{"compound": "bare Al(111)", "system": "ordered monolayer of the carboxylic acid C5H10O2 (R-COOH → RCOO* + ½ H2, R = butyl)", "method": "r2SCAN+rVV10 on rev-vdW-DF2 geometries", "remark": "this kind of calculation missed its lab check", "packing density with the lowest energy per molecule (out of 3.63, 4.15 and 4.84) [molecules/nm²]": 3.63}
{"compound": "uncovered (0001) surface of the hexagonal phase of La2O3", "system": "ordered monolayer of the amine C10H6F17N (R-NH2 → RNH2*, R = 1H,1H,2H,2H-perfluorodecyl)", "method": "optB88-vdW on rev-vdW-DF2 geometries", "remark": "this kind of calculation missed its lab check", "packing density with the lowest energy per molecule (out of 2.49, 2.99 and 3.74) [molecules/nm²]": 2.99}